Computed values

## C14H12CdO7 in Ima2, no. 46
r2SCAN+rVV10 shifted to the HSE06 gap results
static refractive index n(0): 1.78
high-frequency relative permittivity: 3.15
optical constant n at 589 nm: 1.83
zero-frequency electronic birefringence Δn(0): 0.362
Δn at 589 nm: 0.427
reciprocal dispersive power: 19

## CsPdTc2O8 in C2/m, no. 12
r2SCAN shifted to the HSE06 gap results
static refractive index n(0): 2.42
high-frequency relative permittivity: 5.86
optical constant n at 589 nm: 2.98
zero-frequency electronic birefringence Δn(0): 0.441
Δn at 589 nm: 1.227
lowest photon energy with direct absorption coefficient α_dir ≥ 1 μm⁻¹: 1.26 eV

## NH4PbI3 in Pnma, no. 62
r2SCAN+rVV10 shifted to the HSE06 gap results
static refractive index n(0): 2.23
high-frequency relative permittivity: 4.97
optical constant n at 589 nm: 2.38
zero-frequency electronic birefringence Δn(0): 0.055
Δn at 589 nm: 0.070
reciprocal dispersive power: 11

## BaCaTa2O7 in Immm
r2SCAN shifted to the HSE06 gap results
static refractive index n(0): 2.02
high-frequency relative permittivity: 4.06
optical constant n at 589 nm: 2.06
zero-frequency electronic birefringence Δn(0): 0.048
Δn at 589 nm: 0.050
reciprocal dispersive power: 32

## WMo3Te4Se4 in P3m1
r2SCAN shifted to the HSE06 gap + spin-orbit coupling results
static refractive index n(0): 3.83
high-frequency relative permittivity: 14.7
optical constant n at 589 nm: 4.47
zero-frequency electronic birefringence Δn(0): 0.816
Δn at 589 nm: 1.087
lowest photon energy with direct absorption coefficient α_dir ≥ 1 μm⁻¹: 1.30 eV

## SrN2I2 in C2/m, no. 12
r2SCAN shifted to the HSE06 gap + spin-orbit coupling results
static refractive index n(0): 1.72
high-frequency relative permittivity: 2.94
optical constant n at 589 nm: 1.75
zero-frequency electronic birefringence Δn(0): 0.074
Δn at 589 nm: 0.079
reciprocal dispersive power: 27

## SrGeOS2 in P212121, no. 19
r2SCAN shifted to the HSE06 gap results
static refractive index n(0): 2.00
high-frequency relative permittivity: 4.00
optical constant n at 589 nm: 2.06
zero-frequency electronic birefringence Δn(0): 0.121
Δn at 589 nm: 0.136
reciprocal dispersive power: 24

## C14H18Cl4MoN2 in C2/m, no. 12
r2SCAN+rVV10 shifted to the HSE06 gap results
static refractive index n(0): 1.84
high-frequency relative permittivity: 3.39
optical constant n at 589 nm: 1.89
zero-frequency electronic birefringence Δn(0): 0.165
Δn at 589 nm: 0.158
lowest photon energy with direct absorption coefficient α_dir ≥ 1 μm⁻¹: 3.43 eV

## K3Y2AcO6 in C2/m
r2SCAN shifted to the HSE06 gap results
static refractive index n(0): 1.81
high-frequency relative permittivity: 3.27
optical constant n at 589 nm: 1.84
zero-frequency electronic birefringence Δn(0): 0.076
Δn at 589 nm: 0.082
reciprocal dispersive power: 40

## BiIn2Se4 in P4/nnc, no. 126
r2SCAN+rVV10 shifted to the HSE06 gap results
static refractive index n(0): 2.86
high-frequency relative permittivity: 8.19
optical constant n at 589 nm: 3.24
zero-frequency electronic birefringence Δn(0): 0.076
Δn at 589 nm: 0.132
lowest photon energy with direct absorption coefficient α_dir ≥ 1 μm⁻¹: 2.61 eV

## CdAl2SiO6 in C2/c, no. 15
r2SCAN shifted to the HSE06 gap results
static refractive index n(0): 1.69
high-frequency relative permittivity: 2.86
optical constant n at 589 nm: 1.71
zero-frequency electronic birefringence Δn(0): 0.047
Δn at 589 nm: 0.047
reciprocal dispersive power: 54

## CaSn2O2(PO4)2 in Fddd, no. 70
r2SCAN shifted to the HSE06 gap results
static refractive index n(0): 1.75
high-frequency relative permittivity: 3.06
optical constant n at 589 nm: 1.77
zero-frequency electronic birefringence Δn(0): 0.008
Δn at 589 nm: 0.008
reciprocal dispersive power: 53

## BiCoF5 in C2/c, no. 15
r2SCAN+U shifted to the HSE06 gap results
static refractive index n(0): 1.64
high-frequency relative permittivity: 2.69
optical constant n at 589 nm: 1.66
zero-frequency electronic birefringence Δn(0): 0.033
Δn at 589 nm: 0.037
reciprocal dispersive power: 38

## Fr2NaCeF6 in Fm-3m, no. 225
r2SCAN+U shifted to the HSE06 gap results
static refractive index n(0): 1.54
high-frequency relative permittivity: 2.36
optical constant n at 589 nm: 1.55
reciprocal dispersive power: 80
lowest photon energy with direct absorption coefficient α_dir ≥ 1 μm⁻¹: 5.63 eV
calculated offset of the absorption onset above the band gap: 1.53 eV

## ZnGa2S4 in P-42m, no. 111
r2SCAN shifted to the HSE06 gap results
static refractive index n(0): 2.34
high-frequency relative permittivity: 5.47
optical constant n at 589 nm: 2.44
zero-frequency electronic birefringence Δn(0): 0.016
Δn at 589 nm: 0.017
reciprocal dispersive power: 18

## Bi2AlS4Cl in C2/m, no. 12
r2SCAN+rVV10 shifted to the HSE06 gap results
static refractive index n(0): 2.89
high-frequency relative permittivity: 8.35
optical constant n at 589 nm: 3.16
zero-frequency electronic birefringence Δn(0): 0.183
Δn at 589 nm: 0.217
lowest photon energy with direct absorption coefficient α_dir ≥ 1 μm⁻¹: 2.84 eV

## Y2MnFeO6 in P21/c, no. 14
r2SCAN+U shifted to the HSE06 gap results
static refractive index n(0): 2.20
high-frequency relative permittivity: 4.82
optical constant n at 589 nm: 2.32
zero-frequency electronic birefringence Δn(0): 0.082
Δn at 589 nm: 0.117
lowest photon energy with direct absorption coefficient α_dir ≥ 1 μm⁻¹: 2.65 eV

## Rb2KNi2F7 in I4/mmm, no. 139
r2SCAN+U shifted to the HSE06 gap results
static refractive index n(0): 1.51
high-frequency relative permittivity: 2.27
optical constant n at 589 nm: 1.52
zero-frequency electronic birefringence Δn(0): 0.002
Δn at 589 nm: 0.002
reciprocal dispersive power: 74

## CsAu3S2 in P-3m1, no. 164
r2SCAN+rVV10 shifted to the HSE06 gap results
static refractive index n(0): 2.44
high-frequency relative permittivity: 5.95
optical constant n at 589 nm: 2.64
zero-frequency electronic birefringence Δn(0): 0.226
Δn at 589 nm: 0.329
lowest photon energy with direct absorption coefficient α_dir ≥ 1 μm⁻¹: 2.71 eV

## C10H15ClN4OSZn in P-1, no. 2
r2SCAN+rVV10 shifted to the HSE06 gap results
static refractive index n(0): 1.90
high-frequency relative permittivity: 3.63
optical constant n at 589 nm: 2.06
zero-frequency electronic birefringence Δn(0): 0.604
Δn at 589 nm: 0.914
lowest photon energy with direct absorption coefficient α_dir ≥ 1 μm⁻¹: 2.80 eV

## KNa2AlO3 in Pnma, no. 62
r2SCAN shifted to the HSE06 gap results
static refractive index n(0): 1.59
high-frequency relative permittivity: 2.51
optical constant n at 589 nm: 1.60
zero-frequency electronic birefringence Δn(0): 0.014
Δn at 589 nm: 0.016
reciprocal dispersive power: 44

## Pb2Pa2O7 in Cmmm, no. 65
r2SCAN shifted to the HSE06 gap results
static refractive index n(0): 2.28
high-frequency relative permittivity: 5.20
optical constant n at 589 nm: 2.36
zero-frequency electronic birefringence Δn(0): 0.129
Δn at 589 nm: 0.150
reciprocal dispersive power: 22

## Cs3U2O6(PO4) in C2/c, no. 15
r2SCAN shifted to the HSE06 gap results
static refractive index n(0): 1.75
high-frequency relative permittivity: 3.07
optical constant n at 589 nm: 1.78
zero-frequency electronic birefringence Δn(0): 0.124
Δn at 589 nm: 0.137
reciprocal dispersive power: 36

## NaLiLa2Ti4O12 in P1, no. 1
r2SCAN shifted to the HSE06 gap results
static refractive index n(0): 2.20
high-frequency relative permittivity: 4.86
optical constant n at 589 nm: 2.28
zero-frequency electronic birefringence Δn(0): 0.065
Δn at 589 nm: 0.078
reciprocal dispersive power: 23